First-principles data

- monoclinic ZrO2 (space group P21/c), Co on Zr's site, charge -1, spin 2, about C1 symmetry, nucleus: Zr with 7 O at 2.05 to 2.29 Å, 3.82 Å from the atom with the most spin: r2SCAN on HSE06 geometries (remark: hardly checked against measurements for such a metal; the isotropic part lacks core polarization; in a test radical the isotropic part was over 25% off the all-electron value) ⁹¹Zr dipolar hyperfine term T (A∥ = a_iso + 2T) -0.74 MHz
- ordered Hf0.5Zr0.5O2 (space group Pc), C-Mg pair (C_O–Mg_Hf), polar orthorhombic phase, Hf and Zr in alternate (001) planes, charge -1, spin 1/2, on the O site with 2 Hf and 1 Zr at a mean 2.11 Å, about C1 symmetry, nucleus: Zr with 6 O at 2.06 to 2.44 Å and 1 C at 2.31 Å, 2.31 Å from the atom with the most spin: HSE06 (remark: the isotropic part lacks core polarization) ⁹¹Zr dipolar hyperfine term T (A∥ = a_iso + 2T) -4.30 MHz